Calculated properties

MACE-MPA-0 (machine-learned potential) gives MgTiCuPt (F4̄3m) (remark: without LO-TO splitting) an ω_max(Γ) of 289 cm^-1.